Simulation summary

Task: estimate the r²SCAN result for tetragonal CaZrN₂ [P4/nmm, no. 129].
Answer: mean atomic volume 16.1 Å³ per atom

Task: estimate the r²SCAN result for trigonal Zr₃NbGa₂C₂ [P3m1, no. 156].
Answer: theoretical Eg 0.00 eV

Task: estimate the SevenNet-0 (machine-learned potential) result for L12 SnNi3 [Pm-3m].
Answer: shear modulus (VRH average) 53.17 GPa, Hill-averaged Young's modulus 144.6 GPa, elastic stiffness constant C11 226.6 GPa, elastic stiffness constant C12 145.2 GPa, elastic stiffness constant C44 63.59 GPa and νH 0.360

Q: What does SevenNet-l3i5 (machine-learned potential) give for cubic PrLi₂In [Fm3̄m, no. 225]?
A: The shear modulus (VRH average) is 17.47 GPa, the Hill-averaged Young's modulus is 46.18 GPa, the elastic stiffness constant C11 is 62.78 GPa, the elastic stiffness constant C12 is 33.29 GPa, the elastic stiffness constant C44 is 19.57 GPa and the νH is 0.322.

Task: estimate the r²SCAN result for orthorhombic InAlSbAs [Pmm2, no. 25].
Answer: mass per unit volume 4.894 g/cm^3, average nearest-neighbor distance ⟨dNN⟩ 2.610 Å, unit-cell edge length a 4.324 Å, unit cell dimension b 4.340 Å, lattice constant c 18.36 Å and mean Al-site bond distance (CN = 4) 2.588 Å

Task: estimate the WC result for tetragonal Ba₂MnZn₂As₂O₂ [I4/mmm, no. 139] (opposite spins on successive (101) layers).
Answer: N(E) within ~0.4 eV of EF 0.155 states/eV per atom and highest spin moment of any atom 4.162 μ_B

Task: estimate the HSE result for tetragonal Ti₂Mo₂Ru [I4/mmm, no. 139].
Answer: N(E) within ~0.2 eV of EF 0.366 states/eV per atom

Q: What does PET-OMAD-S (machine-learned potential) give for orthorhombic Cd₄SSeTe₂ [Cmmm, no. 65]?
A: The formation energy per atom is -0.32 eV atom⁻¹.

Task: estimate the r²SCAN result for cubic Ba₂UZnO₆ [Fm3̄m, no. 225].
Answer: static dielectric constant κ 21.5

Task: estimate the rev-vdW-DF2 result for trigonal TiMo₂S₂Se₄ [P3m1, no. 156] (-3% axial strain along [11̄00] at fixed cross-section).
Answer: N(E) within ~0.2 eV of EF 0.257 states/eV per atom, elastic strain energy 10.24 meV atom⁻¹ and longitudinal stress in uniaxial tension (+) or compression (−) -5.314 GPa

Q: What does r²SCAN give for LiHf2Cl6 [P-31m] (at 1 GPa)?
A: The mean atomic volume is 21.1 Å³ per atom.

Q: What does PET-OMat-S (machine-learned potential) give for tetragonal Mn₅Pt₄Au [P4/mmm, no. 123] (remark: not the ground state)?
A: The min. optical phonon freq. at Γ (imag. as negative) is 42.00 cm^-1.

Q: What does DFT-LDA give for trigonal In₆P₃AsSb₂ [P3m1, no. 156]?
A: The formation energy per atom is -0.12 eV atom⁻¹.

Q: What does HSE give for tetragonal Cs₂AuH₅ [I4mm, no. 107] ((001) biaxial strain, ε = -1%)?
A: The electron effective mass m* is 0.75 m_e.

Q: What does r2SCAN+D3(BJ) give for triclinic C₆H₁₄N₄O₄Te₂ [P1̄, no. 2]?
A: The min. optical phonon freq. at Γ (imag. as negative) is 39.60 cm^-1.

Q: What does HSE give for CdAuF5 [P-1] (-0.75% biaxial strain in the (001) plane)?
A: The electron effective mass m* is 1.82 m_e.

Task: estimate the GGA-PBEsol result for hexagonal Mn₃N [P6₃22, no. 182].
Answer: N(E) within ~0.2 eV of EF 1.259 states/eV per atom, spin polarization P close to the Fermi level 18.62 % and highest spin moment of any atom 0.862 μ_B

Task: estimate the r2SCAN+rVV10 result for monoclinic NbW₂Mo₄ [C2/m, no. 12] (P = 4 GPa).
Answer: N(E) within ~0.2 eV of EF 0.446 states/eV per atom

Task: estimate the mBJ result for orthorhombic Na₂NiO₂ [Immm, no. 71] (remark: doubtful).
Answer: directionally averaged hole effective mass (harmonic mean) 4.342 m_e

Q: What does HSE03 give for cubic AgBC₄P₄ [P4̄3m, no. 215]?
A: The electron effective mass m* is 1.95 m_e.

Q: What does HSE give for VSnS3Se [Ima2] (+2% biaxial strain in the (001) plane) (remark: doubtful: the cells may be in different spin or electronic states, so their differences needn't come from the stated change)?
A: The N(E) within ~0.4 eV of EF is 0.302 states/eV per atom, the spin polarization P close to the Fermi level is 34.31 % and the highest spin moment of any atom is 1.466 μ_B.

Q: What does r2SCAN+rVV10 give for orthorhombic FePd₃Ag [Cmcm, no. 63]?
A: The theoretical Eg is 0.00 eV.

Task: estimate the LDA (VWN) result for InGaPSb [Pmmm] (on the lattice of InGaAsSb).
Answer: theoretical Eg 0.00 eV

Q: What does r²SCAN give for monoclinic NiSn₂Bi [P2₁/m, no. 11] (remark: doubtful: it includes the strain energy of another functional's geometry)?
A: The formation energy per atom is 0.13 eV atom⁻¹.